Calculated properties

Ba2NH (P-3m1), C substituting for N, 1 in 9 / r2SCAN (remark: doubtful: two programs disagree under PBEsol) / largest single-site spin moment (m<sub>max</sub>): 0.338 Bohr magnetons
CuNiZr<sub>2</sub>(001) (#11), slab thickness = 17.8 Å / r2SCAN / density of states within about 0.2 eV of the Fermi energy: 0.814 states/eV per atom
BiF<sub>5</sub>Ni (#15), chlorine replacing fluorine (site 1 of 3), 1 out of 20 / HSE06 (remark: not the ground state) / calculated widest band gap in the vicinity of the Fermi level: 4.702 eV / calculated energy separation between the highest filled and lowest empty states: 4.702 eV / total spin magnetic moment of the cell: 8 Bohr magnetons / largest single-site spin moment (m<sub>max</sub>): 1.802 Bohr magnetons
CoCu<sub>9</sub>Sb<sub>2</sub> (#164) / TM / magnetization M: 0.12 μB per atom
Ag<sub>3</sub>Mg<sub>2</sub>O<sub>6</sub>Pt, (010) surface slab, t<sub>film</sub> ≈ 14 Å, surface ∥ parent {11-20}_hex / HISS / density of states within about 0.2 eV of the Fermi energy: 0.358 states/eV per atom
Pb2CdSnSe4 (R-3m), neutral Pb-on-Sn antisite, 32-atom cell / HSE06 / average displacement of first-nearest-neighbor atoms away from the defect site: 0.041 angstrom / maximum host-atom displacement: 0.041 angstrom
Fe<sub>12</sub>GaGe<sub>3</sub> (#44) / PBEsol / density of states within about 0.4 eV of the Fermi energy: 0.826 states/eV per atom / spin polarization near the Fermi level: -17.02 % / largest single-site spin moment (m<sub>max</sub>): 2.096 Bohr magnetons / ΔH<sub>mix</sub> relative to Fe<sub>3</sub>Ge (P63/mmc) and Fe<sub>3</sub>Ga (P63/mmc): -3.837 meV/atom
ordered Hf<sub>0.5</sub>Ti<sub>0.5</sub>As<sub>0.5</sub>P<sub>0.5</sub> (#187), silicon replacing arsenic (next to 6 Hf), x_Si = 12.5% / r2SCAN / lattice constant a: 3.636 angstrom / c: 12.20 angstrom / average distance from the dopant site to its 6 nearest neighbors: 2.705 angstrom / relative change in volume per atom: -0.012 %
N<sub>3</sub>Sc<sub>2</sub>Zr<sub>2</sub>, (001) surface slab, thickness ≈ 11 Å, indices referred to the ordered cell, Sn substituted for the outermost Zr / PBEsol / calculated band gap: 0.00 eV
GeNi<sub>3</sub>Pd<sub>2</sub>Si<sub>3</sub> (#38) / PBEsol / minimum optical phonon frequency ω<sub>min</sub> at the Γ point (imaginary modes negative): 87.77 cm^-1
GaAlSb2 (I-42d) / HSE06 / calculated widest band gap in the vicinity of the Fermi level: 1.452 eV / calculated energy separation between the highest filled and lowest empty states: 1.452 eV
BrClZr (#160), two-dimensional structure, 2-layer-thick film / r2SCAN+D3(BJ) / mean nearest-neighbour distance: 2.654 angstrom / distance between the outermost atomic planes: 10.22 angstrom / mean spacing of neighbouring layers: 6.685 angstrom